Computed values

1. diamond cubic Si, C–S complex (C_Si–S_Si), charge +1, spin 1/2, about C3v symmetry, nucleus: Si with 4 Si at 2.34 to 2.41 Å, 3.75 Å from the atom with the most spin, mean of 6 alike: r2SCAN on HSE06 geometries (remark: sensitive to the k-mesh) spin density integrated over the atom's Voronoi cell 0.013 electrons